crystal  system  functional  remark  result
V_O+SH near the interface of amorphous SiO2 on amorphous InGaZnO4  depth in a-InGaZnO4 = 0.8 Å, relative to interface 1  r²SCAN  one site in one model; the passivant doesn't stay bonded at the defect; this method missed its lab check  O-H bond distance, charge state +5 0.981 angstrom; harmonic ν(O-H) at charge state +5 3491 cm-1; anharmonic O-H stretch vibration wavenumber, q = +5 3280 cm-1; harmonic ν̃(O–D) for defect charge +5 2542 cm-1; anharmonic O-D LVM wavenumber, q = +5 2429 cm-1
Al on Zn's site with added H near the interface of amorphous Al2O3 on ZnO(11-20)  at a depth of 2.3 Å in the ZnO from interface 1  r²SCAN  one site in one model; this method missed its lab check  O-H bond distance, charge state +2 0.972 angstrom; harmonic ν(O-H) at charge state +2 3585 cm-1; anharmonic O-H stretch vibration wavenumber, q = +2 3362 cm-1; harmonic ν̃(O–D) for defect charge +2 2610 cm-1; anharmonic O-D LVM wavenumber, q = +2 2491 cm-1
an O vacancy with added H near the interface of SiO2 on the polar faces of GaN  1.2 Å into the amorphous SiO2 from interface 1, the Ga face, (0001), of GaN against SiO2  r²SCAN  one site in one model; the passivant doesn't stay bonded at the defect; this method missed its lab check  O-H bond distance, charge state +3 0.977 angstrom; harmonic ν(O-H) at charge state +3 3523 cm-1; anharmonic O-H stretch vibration wavenumber, q = +3 3304 cm-1; harmonic ν̃(O–D) for defect charge +3 2565 cm-1; anharmonic O-D LVM wavenumber, q = +3 2448 cm-1
N substituting for O, with H added, near the a-HfO2/a-In2O3 interface  depth in a-In2O3 = 2.3 Å, relative to interface 1  r²SCAN  one site in one model; the passivant doesn't stay bonded at the defect; its depth differs with its charge; this method missed its lab check  O-H bond distance, charge state +6 1.004 angstrom; harmonic ν(O-H) at charge state +6 2931 cm-1; anharmonic O-H stretch vibration wavenumber, q = +6 2430 cm-1; harmonic ν̃(O–D) for defect charge +6 2133 cm-1; anharmonic O-D LVM wavenumber, q = +6 1883 cm-1
V_O–H complex near the a-Al2O3/β-Ga2O3(-201) interface  depth in a-Al2O3 = 5.0 Å, relative to interface 1  r²SCAN  one site in one model; the passivant doesn't stay bonded at the defect; this method missed its lab check  O-H bond distance, charge state +3 0.991 angstrom; harmonic ν(O-H) at charge state +3 3213 cm-1; anharmonic O-H stretch vibration wavenumber, q = +3 2908 cm-1; harmonic ν̃(O–D) for defect charge +3 2339 cm-1; anharmonic O-D LVM wavenumber, q = +3 2179 cm-1